{"compound": "Li4CuCoO4", "space_group": "P2/m", "system": "+0.5% biaxial strain in the (001) plane", "method": "MACE-MPA-0 (machine-learned potential)", "energy relative to the unstrained cell [meV/atom]": 0.309, "mean in-plane stress, positive in tension [GPa]": 1.031}
{"compound": "wurtzite InN", "space_group": "P63mc", "system": "+1% biaxial strain in the (0001) plane", "method": "DFT (r2SCAN)", "energy relative to the unstrained cell [meV/atom]": 2.275, "mean in-plane stress, positive in tension [GPa]": 2.532}
{"compound": "CaHoPd2", "space_group": "Fm-3m", "system": "+3% biaxial strain in the (001) plane, other dimensions held", "method": "PET-OMat-S (machine-learned potential)", "remark": "not the ground state", "energy relative to the unstrained cell [meV/atom]": 18.74, "mean in-plane stress, positive in tension [GPa]": 4.369}
{"compound": "Cs2PdF6", "space_group": "Fm-3m", "system": "+2% uniaxial strain along [111], other dimensions held", "method": "DFT (PBEsol)", "energy relative to the unstrained cell [meV/atom]": 0.369, "uniaxial stress, positive in tension [GPa]": 0.497}
{"compound": "ordered Ge1.5Si1.5N4", "space_group": "Cc", "system": "+2% biaxial strain in the (010) plane", "method": "DFT (PBE)", "energy relative to the unstrained cell [meV/atom]": 10.66, "mean in-plane stress, positive in tension [GPa]": 7.163}
{"compound": "Ba2TiSnO6", "space_group": "Pmm2", "system": "+1.5% biaxial strain in the (001) plane, other dimensions held", "method": "rigid-ion Morse (force field)", "remark": "doubtful", "energy relative to the unstrained cell [meV/atom]": 6.502, "mean in-plane stress, positive in tension [GPa]": 4.957}
{"compound": "BeGeS3", "space_group": "R3m", "system": "-0.8% biaxial strain in the (0001) plane", "method": "DFT-LDA", "energy relative to the unstrained cell [meV/atom]": 1.816, "mean in-plane stress, positive in tension [GPa]": -2.118}
{"compound": "ZnSiN2 (zinc silicon nitride)", "space_group": "R3m", "system": "-1.2% biaxial strain in the (0001) plane", "method": "PET-OMat-S+D3(BJ) (machine-learned potential)", "energy relative to the unstrained cell [meV/atom]": 3.868, "mean in-plane stress, positive in tension [GPa]": -4.910}
{"compound": "PSe", "space_group": "P-3m1", "system": "+1.5% uniaxial strain along [11-20]", "method": "PBE+D3(BJ)", "energy relative to the unstrained cell [meV/atom]": 1.398, "uniaxial stress, positive in tension [GPa]": 1.586}
{"compound": "alpha-BFO", "system": "+0.5% biaxial strain in the (0001) plane", "method": "MACE-MPA-0 (machine-learned potential)", "energy relative to the unstrained cell [meV/atom]": 0.585, "mean in-plane stress, positive in tension [GPa]": 1.417}
{"compound": "CdZnTi2O6", "space_group": "R3", "system": "+1% biaxial strain in the (0001) plane, other dimensions held", "method": "DFT (PBEsol)", "energy relative to the unstrained cell [meV/atom]": 2.826, "mean in-plane stress, positive in tension [GPa]": 4.579}
{"compound": "PdAu4Cu3Sn4", "space_group": "C2/m", "system": "-2.4% uniaxial strain along [001]", "method": "DFT (r2SCAN)", "remark": "doubtful", "energy relative to the unstrained cell [meV/atom]": 3.415}
{"compound": "kesterite Cu2HgSnSe4", "system": "+2% biaxial strain in the (001) plane", "method": "SevenNet-l3i5 (machine-learned potential)", "energy relative to the unstrained cell [meV/atom]": 2.899, "mean in-plane stress, positive in tension [GPa]": 0.897}
{"compound": "Hf5Nb3N8", "space_group": "P2/m", "system": "-1.5% uniaxial strain along [100]", "method": "PET-OMAD-S (machine-learned potential)", "energy relative to the unstrained cell [meV/atom]": 2.474, "uniaxial stress, positive in tension [GPa]": -4.768}
{"compound": "Zn5Ge", "space_group": "R32", "system": "+2.25% biaxial strain in the (0001) plane, other dimensions held", "method": "PET-OMat-S (machine-learned potential)", "remark": "doubtful: it relaxed to a cell whose proportions differ from the given one's by over 8%", "energy relative to the unstrained cell [meV/atom]": 7.502, "mean in-plane stress, positive in tension [GPa]": 3.004}
{"compound": "LaTa3O9", "space_group": "C2/m", "system": "+0.8% uniaxial strain along [001]", "method": "SevenNet-0 (machine-learned potential)", "energy relative to the unstrained cell [meV/atom]": 0.465, "uniaxial stress, positive in tension [GPa]": 1.307}